Within r2SCAN+rVV10, the reaction GeH2C4H9* → GeH3* + CH2C(CH3)2(g) (β-hydride elimination; the group's β H atom goes to the Ge atom that bore the alkyl) at the two atoms of one dimer (Ge-GeH2C4H9 and Ge-H) on otherwise H-covered Si(001)-2×1, with its top layer of Ge (slab area 2.36 nm² per cell) (remark: its k-points omit Γ, so the gap may be too wide) is found to have a lowest unoccupied eigenvalue of the final-state slab (E_vac = 0, any gas-phase product removed) of -3.29 eV.
The etch step (*O)SiF3 + HCl(g) → *OH + SiClF3(g) (HCl breaking the last Si-O back bond; once the site has reacted with 2 HF) on amorphous SiO2 with a free OH density of 1.4 nm⁻² (at the silicon atom originally bound to fluorine at 1.56, 1.57 and 1.58 Å and to oxygen at 1.59 Å, with the 1.59 Å bond being cleaved, 1.45 nm² slab model) was studied in HSE06-D3(BJ)//r2SCAN+rVV10 (remark: one patch of a glass that a learned potential made; one site of one small amorphous model; the surface is metastable, as it has a lower form), where its lowest unoccupied eigenvalue of the reacted slab, referenced to the vacuum level, with no gas-phase products present equals -1.78 eV.
Within r2SCAN+rVV10, the etch step (*Ge)SiHCl2 + HCl(g) → *GeH + SiHCl3(g) (HCl breaking the last Si-Ge back bond) on (111)-oriented germanium in which every top surface atom carries one H atom (supercell cross-section 1.25 nm²) (remark: its k-points omit Γ, so the gap may be too wide) is found to have a lowest unoccupied eigenvalue of the reacted slab, referenced to the vacuum level, with no gas-phase products present of -3.20 eV.
The reaction SiH2Cl* + H* → SiH2* + HCl(g) (elimination from an adsorbed fragment; the group's Cl leaves with the other site's H) at two bonded surface atoms (Si-SiH2Cl and C-H) on otherwise H-covered 4H-SiC(11-20) (1.07 nm² cell) was studied in HSE06-D3(BJ)//r2SCAN+rVV10 (remark: its k-points omit Γ, so the gap may be too wide; the reference surface relaxed to a lower form), where its lowest unoccupied eigenvalue of the final-state slab (E_vac = 0, any gas-phase product removed) equals -1.67 eV.